Simulation summary

first transition state in the aqueous cleavage of the Ge-Ge bond of Ge(GeH3)3-GeH3 (a cluster model of germanium) by HF with H3O⁺, 3 further explicit waters, etchant at 1 mol/L, its parts already together, dissociative path; at this point: Ge-Ge breaks and 2 H transfers
functional: B3LYP-D4/C-PCM
length of the Ge–Ge bond to the leaving group: 2.713 Å
imaginary frequency magnitude: 1080 cm⁻¹

the second intermediate in the aqueous cleavage of the Ge-Ge bond of Ge(OGeH3)2(GeH3)-GeH3 (a cluster model of germanium under its native oxide) by water, 3 further explicit waters, in pure water, associative path; at this point: with the bond broken and a new group on the center
functional: B3LYP-D4/C-PCM
length of the Ge–Ge bond to the leaving group: 4.204 Å

third transition state in the aqueous cleavage of the Ge-Ge bond of Ge(OH)3-GeH3 (a cluster model of germanium) by HF2⁻ with NH4⁺, 3 further explicit waters, etchant at 1 mol/L, its parts already together, associative path; at this point: H transfer
functional: B3LYP-D4/C-PCM
length of the Ge–Ge bond to the leaving group: 4.265 Å
imaginary frequency magnitude: 1018 cm⁻¹

the first transition state in the aqueous cleavage of the Ge-Ge bond of Ge(OH)F2-GeH3 (a cluster model of germanium) by water, 3 further explicit waters, in pure water, associative path; at this point: Ge-O forms and H transfer
functional: B3LYP-D4/C-PCM
length of the Ge–Ge bond to the leaving group: 2.437 Å
imaginary frequency magnitude: 79 cm⁻¹
Ge-O distance (forming bond): 2.099 Å
∠(incoming group···central atom–leaving group): 99 deg